DFT results

At the ωB97X-D3(BJ) level, gaseous CrF3⁺ (triplet, cation of: chromium trifluoride) shows a Hirshfeld charge on the Cr atom of 1.29 e, a Hirshfeld charge on each F atom of -0.10 e, a Hirshfeld spin population on the Cr atom of 1.80 and a Hirshfeld spin population on each F atom of 0.07.
According to ωB97X-D3(BJ), gaseous CrOF (name: fluorooxochromium) has a Hirshfeld charge on the Cr atom of 0.72 e, a Hirshfeld charge on the O atom of -0.38 e, a Hirshfeld charge on the F atom of -0.34 e, a Hirshfeld spin population on the Cr atom of 3.17, a Hirshfeld spin population on the O atom of -0.20 and a Hirshfeld spin population on the F atom of 0.03.
At the ωB97X-D3(BJ) level, gaseous CrS3⁺ (doublet, rearranged, cation of: chromium trisulfide) shows a Hirshfeld charge on the Cr atom of 0.63 e, a least positive Hirshfeld charge on one S atom of 0.10 e, a most positive Hirshfeld charge on one S atom of 0.14 e, a Hirshfeld spin population on the Cr atom of 3.35, a lowest Hirshfeld spin population on one S atom of -1.25 and a highest Hirshfeld spin population on one S atom of -0.53.
According to ωB97X-D3(BJ), gaseous Cr(CO)6⁻ (doublet, anion of: hexacarbonylchromium) has a Hirshfeld charge on the Cr atom of 0.15 e, a least positive Hirshfeld charge on one carbonyl ligand of -0.29 e, a most positive Hirshfeld charge on one carbonyl ligand of -0.16 e, a Hirshfeld spin population on the Cr atom of 0.17, a lowest Hirshfeld spin population on one carbonyl ligand of 0.00 and a highest Hirshfeld spin population on one carbonyl ligand of 0.53.
According to ωB97X-D3(BJ), gaseous Cr(acac)⁺ (quintet, cation of: (acetylacetonato)chromium) has a Hirshfeld charge on the Cr atom of 0.90 e, a Hirshfeld charge on the acetylacetonato ligand of 0.10 e, a Hirshfeld spin population on the Cr atom of 3.87 and a Hirshfeld spin population on the acetylacetonato ligand of 0.13.
At the ωB97X-D3(BJ) level, gaseous Cr(acac)3⁺ (triplet, cation of: tris(acetylacetonato)chromium) (remark: a ground state's spin is unsure) shows a Hirshfeld charge on the Cr atom of 0.61 e, a least positive Hirshfeld charge on one acetylacetonato ligand of -0.08 e, a most positive Hirshfeld charge on one acetylacetonato ligand of 0.53 e, a Hirshfeld spin population on the Cr atom of 2.72, a lowest Hirshfeld spin population on one acetylacetonato ligand of -0.90 and a highest Hirshfeld spin population on one acetylacetonato ligand of 0.10.
At the ωB97X-D3(BJ) level, gaseous CrF3⁻ (quintet, anion of: chromium trifluoride) shows a Hirshfeld charge on the Cr atom of 0.41 e, a least positive Hirshfeld charge on one F atom of -0.47 e, a most positive Hirshfeld charge on one F atom of -0.46 e, a Hirshfeld spin population on the Cr atom of 3.79 and a Hirshfeld spin population on each F atom of 0.07.
At the ωB97X-D3(BJ) level, gaseous CrOBr2⁺ (doublet, cation of: dibromooxochromium) shows a Hirshfeld charge on the Cr atom of 0.79 e, a Hirshfeld charge on the O atom of -0.11 e, a Hirshfeld charge on each Br atom of 0.16 e, a Hirshfeld spin population on the Cr atom of 1.56, a Hirshfeld spin population on the O atom of -0.21 and a Hirshfeld spin population on each Br atom of -0.18.
At the ωB97X-D3(BJ) level, gaseous CrOF4 (name: tetrafluorooxochromium) shows a Hirshfeld charge on the Cr atom of 0.92 e, a Hirshfeld charge on the O atom of -0.12 e and a Hirshfeld charge on each F atom of -0.20 e.
At the ωB97X-D3(BJ) level, gaseous Cr(CO)4⁻ (doublet, anion of: tetracarbonylchromium) shows a Hirshfeld charge on the Cr atom of 0.14 e, a least positive Hirshfeld charge on one carbonyl ligand of -0.29 e, a most positive Hirshfeld charge on one carbonyl ligand of -0.28 e, a Hirshfeld spin population on the Cr atom of 0.53, a lowest Hirshfeld spin population on one carbonyl ligand of -0.04 and a highest Hirshfeld spin population on one carbonyl ligand of 0.25.